formula  space group  case  functional  remark  result
(100) facet of LiF  -  reaction Li* + F* + Hacnac(g) → Li vacancy + Li(acnac)(g) + HF(g) (acnac = 4-iminopent-2-en-2-olate) at a top Li atom (originally bonded to 5 F), 1.18 nm² cell  r²SCAN+rVV10  this method missed its lab check on which materials etch  overall reaction energy per removed atom 3.88 eV
amorphous multicomponent oxide with In, Ga and Zn cations in a mole ratio of 2:3:1  -  O atom (neighbours Ga at 1.83 Å (which has 4 O), Ga at 1.92 Å (5 O), In at 2.40 Å (6 O)), defect-free, quenched sample 4  r²SCAN ΔSCF  not checked against measurements; a learned potential made the glass  O 1s binding energy relative to the average for oxygen in the defect-free film -0.24 eV
ferroelectric o-phase (Pca21) Hf0.5Zr0.5O2 (001) layer between two grounded N-terminated TiN (111) contacts  -  8 cation planes thick, ordered alloy, rock-salt TiN strained to fit the film, abrupt single-domain model, polarization counted from cubic fluorite, with 1/2 H added for each outermost cation at its top interface, at the bottom electrode  r²SCAN+rVV10  this method missed its lab check; an electrode reconstructed; includes any change in the interface's bonding  electron barrier with polarization pointing away from the electrode minus that with it pointing toward the electrode -1.66 eV; effective electrode screening length (λ_eff) -0.096 Å
amorphous multicomponent oxide with In, Ga and Zn cations in a mole ratio of 3:2:1  -  Ga atom (bonded to 4 O; 3.36 Å from the defect) at an O vacancy (charge +2; the missing O was bonded to 3 In; nearest metals In at 2.0 Å, In at 2.3 Å, In at 2.4 Å, Ga at 3.1 Å and Ga at 3.4 Å)  LAK on r²SCAN geometries  such values missed their lab check; a learned potential made the glass; the sign means little, as η is near 1  C_Q (e²qQ/h) of ⁷¹Ga 9.4 MHz
Hf  P63/mmc  dissolved Zr  PBEsol on r²SCAN geometries  the same calculation in r2SCAN missed its lab check on differences between solutes  equilibrium activation enthalpy of vacancy-assisted diffusion, with its most stable site as the zero of energy 3.24 eV
OH-terminated α-cristobalite SiO2(101), 4.9 single SiOH/nm²  -  reaction O-H* + O-ZrCl3* → (O)2ZrCl2* + HCl (later ligand exchange; following O-H* + ZrCl4 → O-ZrCl3* + HCl; the grafted Zr is bonded to one O and one OH of the surface), 1.63 nm² cell  r²SCAN+rVV10  -  net Bader charge of the reacting O atom at the saddle point -1.47 e; net Bader charge of the reacting H atom at the saddle point 0.48 e; net Bader charge of the reacting Zr atom at the saddle point 2.53 e; net Bader charge of the reacting Cl atom at the saddle point -0.54 e
gaseous TaF5(CO)  -  name: carbonylpentafluorotantalum  G0W0@ωB97X-D3(BJ)//ωB97X-D3(BJ)  not checked against measurements  negative of the energy of occupied level 13 relative to vacuum, counted from the highest, degenerate levels grouped 37.5 eV; negative of the energy of occupied level 14 relative to vacuum, counted from the highest, degenerate levels grouped 38.0 eV
glassy SnO2  -  reaction Sn-O + CH3OH → Sn-OCH3 + H-O of one molecule with one Sn-O bond, at one 2.13 Å bond picked as typical, with the attacked Sn bonded to 6 O, and the leaving O to 3 Sn at angles of 99° and 105° to the bond, in the product  r²SCAN+rVV10  a learned potential made the glass; other bonds change too; the molecule falls apart with no barrier; the attacked bond doesn't fully break  r(Sn_attacked–O_leaving) 2.10 Å; distance from the molecule-derived O to the attacked Sn site 2.31 Å; interatomic distance between the reacting molecule's O and the migrating H 2.10 Å; interatomic distance between the departing O and the migrating H 0.98 Å
alpha-Al2O3  R-3c  Ca on Al's site next to interstitial Cu, charge +2, spin 1, about C1 symmetry, nucleus: O with 4 Al at 1.90 to 2.14 Å and 1 Cu at 1.92 Å, 1.92 Å from the atom with the most spin  PBEsol on HSE06 geometries  -  ¹⁷O isotropic hyperfine coupling constant -15.3 MHz; ¹⁷O anisotropic HFCC A_aniso (A∥ = A_iso + 2A_aniso) -14.0 MHz; electric quadrupole interaction constant eQV_zz/h of O-17 -3.08 MHz; site spin magnetisation (Voronoi-cell integration) 0.157 electrons
amorphous gallium-zinc oxide (1:2 Ga:Zn)  -  O atom (neighbours Ga at 1.81 Å (which has 3 O), Ga at 1.85 Å (4 O), Zn at 1.92 Å (3 O); 2.54 Å from the defect) at an O vacancy (charge 0; the missing O was bonded to 3 Ga and 1 Zn; nearest metals Ga at 1.6 Å, Ga at 1.7 Å, Ga at 2.1 Å, Zn at 2.4 Å and Ga at 3.1 Å)  r2SCAN meta-GGA  not checked against measurements; a learned potential made the glass; with the core hole its sign may differ  O 1s BE shift (initial state only) vs. mean O BE of the defect-free film 0.79 eV; initial-state contribution to the O 1s binding energy shift, referenced to the same atom with no defect present 0.49 eV
hydroxylated wurtzite ZnO(10-10), with 3.0 terminal OH, 3.0 bridging OH and 3.0 H2O per nm²  -  etch step *Zn + *OH + HF(g) + HF(g) → *Zn-F + HF(g) + H2O(g) (HF turning OH into H2O, with a second HF as the proton's relay), 1.34 nm² cell  HSE06-D3(BJ)//r²SCAN+rVV10  not checked against measurements; a barrierless path may exist; a higher saddle may lie on the way; the saddle covers only a later part of the step  activation energy Ea referenced to the path's starting point 0.09 eV; ΔETS vs. isolated reactants -1.34 eV; overall activation energy (maximum energy rise from any state to any later state, desorption included) 1.30 eV
slab of GaN(0001) passivated with NH2 on ¾ of its uppermost Ga atoms and NH3 on the remaining ¼  -  etch step *Ga + *NH2 + HF(g) + HF(g) → *Ga-F + HF(g) + NH3(g) (HF turning NH2 into NH3, with a second HF as the proton's relay), 1.05 nm² cell  r²SCAN+rVV10  the polar slab has an unscreened field  change in zero-point energy from the separated reactants to the separated products 0.01 eV
Ni(dmap)2 adsorbed on Al/Ni-terminated NiAl(110) precovered with 1.8 CH3CH(CH2)CH3 per nm²  -  1.64 nm² cell, dmap: 1-dimethylamino-2-propoxide  r²SCAN+rVV10//rev-vdW-DF2  the same calculation in rev-vdW-DF2 missed its lab check on clean surfaces  surface binding energy of the adsorbate, Eb (negative if bound) -2.42 eV; change in adsorbate binding energy from the clean surface (positive = weakened, negative = strengthened) 0.08 eV
bare Al(111)  -  band of the Al-Cl stretch of Cl bonded to Al and Mo (mixed with the Mo-Cl stretch of Cl bonded to Mo; one mode per cell) at the reacting site after the step MoO2Cl2 → MoO2Cl* + Cl*, 1.1 nm² cell  DFT (PBEsol)  not checked against measurements; the product may have lower forms  infrared intensity per cell for polarization perpendicular to the surface 9.1 km/mol
(111) face of bare rhodium  -  ordered monolayer of the alkyne C12H5F17 (R-C≡CH → RCC* + ½ H2, R = 1H,1H,2H,2H-perfluorodecyl), 3.22 molecules per nm², 2 per cell  BEEF-vdW on rev-vdW-DF2 geometries  not checked against measurements  energy change per molecule on reaction of the gas with the uncoated surface (negative if energy is released) -2.28 eV; WF of the uncoated surface 5.36 eV
amorphous multicomponent oxide with In, Ga and Zn cations in a mole ratio of 1:1:2  -  Ga atom (bonded to 4 O; 3.04 Å from the defect) at an O vacancy (charge +2; the missing O was bonded to 1 Ga and 2 Zn; nearest metals Zn at 2.4 Å, Zn at 2.5 Å, Ga at 3.0 Å, Zn at 3.1 Å and Ga at 3.3 Å)  HSE06 on r²SCAN geometries  such values missed their lab check; a learned potential made the glass; the sign means little, as η is near 1  C_Q (e²qQ/h) of ⁷¹Ga 18.6 MHz